Simulation summary

[r2SCAN on r2SCAN+rVV10 geometries] clean (0001) face of Al2O3 in the alpha phase, surface Al atom (bonded to 3 O, and to N of the adsorbate; 0.3 Å above the adsorbate-free surface's top heavy atom; one of 3 alike) beside intact adsorbed Hf(NEtMe)4, coverage 0.73 per nm²: Bader charge of Al (ground state) = 2.46 e, Bader charge of Al (with the core hole, counting its charge) = 2.92 e, range of the initial-state Al 2p3/2 shifts over the like atoms (highest less lowest) = 0.08 eV